First-principles data

compound	symmetry	system	method	remark	result
GeNi	P213	-	PBEsol	doubtful: the average over energy may be far from the value at the Fermi level itself, and can even change the other way	density of states within about 0.2 eV of the Fermi energy 0.427 states/eV per atom
MgCo2B2	I4/mmm	-	HSE06	-	density of states within about 0.2 eV of the Fermi energy 0.142 states/eV per atom
BaCaMg	I4mm	lattice fixed to that of BaCaZn	PBEsol	-	density of states within about 0.2 eV of the Fermi energy 1.092 states/eV per atom; Fermi velocity averaged over the Fermi surface 3.217 10⁵ m/s; ħω_p (directional average) 3.389 eV; unscreened plasma energy in the basal plane 3.595 eV; ωp ∥ c 2.937 eV; direction-averaged ρλ 16.49 10⁻¹⁶ Ω m²
Pt4SnZr	F-43m	-	LDA	-	density of states within about 0.2 eV of the Fermi energy 0.514 states/eV per atom; arithmetic mean of the Voigt and Reuss shear moduli 72.72 GPa; E_Hill 197.2 GPa; C11 287.9 GPa; C12 197.2 GPa; C44 99.84 GPa
OTi3	R-3c	-	LDA	-	density of states within about 0.2 eV of the Fermi energy 0.562 states/eV per atom
Rh5Ti	Cmmm	-	PBEsol	-	density of states within about 0.2 eV of the Fermi energy 1.056 states/eV per atom; arithmetic mean of the Voigt and Reuss shear moduli 148.7 GPa; E_Hill 376.7 GPa; ν_VRH 0.267; longitudinal wave velocity of the polycrystalline aggregate 6.408 km/s; transverse sound velocity vt of the polycrystalline aggregate 3.613 km/s
GeSn	F-43m	at 1 GPa	PBEsol	-	density of states within about 0.2 eV of the Fermi energy 0.039 states/eV per atom
VSn2S3Se3	R3	-1.2% biaxial strain in the (0001) plane	r2SCAN+D3(BJ)-ATM+SOC	-	density of states within about 0.2 eV of the Fermi energy 0.287 states/eV per atom; E_strain 3.207 meV atom⁻¹; half-trace of the in-plane stress tensor (compression negative) -1.844 GPa
AlRu3Ta2	Cmmm	-	r2SCAN	-	density of states within about 0.2 eV of the Fermi energy 0.621 states/eV per atom; ħω_p (directional average) 3.816 eV; direction-averaged ρλ 13.88 10⁻¹⁶ Ω m²
Co2NbSn	Fm-3m	-	r2SCAN	-	density of states within about 0.2 eV of the Fermi energy 0.410 states/eV per atom; Fermi velocity averaged over the Fermi surface 3.241 10⁵ m/s; DOS spin polarization near EF 91.94 %; largest atomic spin magnetic moment 1.440 μ_B
Ca2NSnZn	P4/mmm	-	r2SCAN+D3(BJ)	-	density of states within about 0.2 eV of the Fermi energy 0.322 states/eV per atom
GeNiPd	P4/nmm	+1% uniaxial strain parallel to [001]	HSE06	-	density of states within about 0.2 eV of the Fermi energy 0.134 states/eV per atom; E_strain 0.886 meV atom⁻¹; uniaxial stress (+ tensile, − compressive) 2.112 GPa
tetragonal GeP	I4mm	-	LDA	-	density of states within about 0.2 eV of the Fermi energy 0.211 states/eV per atom; Fermi velocity averaged over the Fermi surface 14.56 10⁵ m/s
BiPtTe	Pmn21	under uniaxial strain of +2.4% in the [001] direction, other dimensions fixed	MVS	-	density of states within about 0.2 eV of the Fermi energy 0.540 states/eV per atom
3R-NbS2	-	[11-20]–[1-100] shear strain: +2.25%	optB88-vdW	-	density of states within about 0.2 eV of the Fermi energy 0.967 states/eV per atom; Fermi velocity averaged over the Fermi surface 2.140 10⁵ m/s; E_strain 1.693 meV atom⁻¹; tangential stress 1.219 GPa
GaSn3Sr	I4mm	-	rVV10	-	density of states within about 0.2 eV of the Fermi energy 0.419 states/eV per atom
InSn2Y	P4/mmm	-	LDA	-	density of states within about 0.2 eV of the Fermi energy 0.415 states/eV per atom
Ba2IrO6Pd	Fm-3m	-	TM	not the ground state	density of states within about 0.2 eV of the Fermi energy 1.328 states/eV per atom
GeIrMoSi	Cmmm	-	optPBE-vdW	-	density of states within about 0.2 eV of the Fermi energy 0.585 states/eV per atom
Co2GaHf	P4/mmm	(001) in-plane biaxial strain of +3%	HSE06	-	density of states within about 0.2 eV of the Fermi energy 0.211 states/eV per atom; DOS spin polarization near EF 65.01 %; largest atomic spin magnetic moment 1.074 μ_B; half-trace of the in-plane stress tensor (compression negative) -5.315 GPa
Co5Ga	Cmmm	-	PBEsol	-	density of states within about 0.2 eV of the Fermi energy 1.318 states/eV per atom; DOS spin polarization near EF -65.60 %; arithmetic mean of the Voigt and Reuss shear moduli 84.29 GPa; E_Hill 223.5 GPa; largest atomic spin magnetic moment 1.465 μ_B; ν_VRH 0.326
Cd2Mn2SeTe3	P3m1	lattice fixed to that of Cd2Zn2SeTe3	PBEsol	-	density of states within about 0.2 eV of the Fermi energy 0.234 states/eV per atom; DOS spin polarization near EF -81.45 %; largest atomic spin magnetic moment 4.345 μ_B
CsPtH2	Cmcm	on the lattice of FrPtH2	r2SCAN	doubtful: the k-mesh, or the interpolation on it, may be too coarse	density of states within about 0.2 eV of the Fermi energy 0.131 states/eV per atom
Al2BiSbTe4	P2/m	at 2 GPa	LDA	-	density of states within about 0.2 eV of the Fermi energy 0.435 states/eV per atom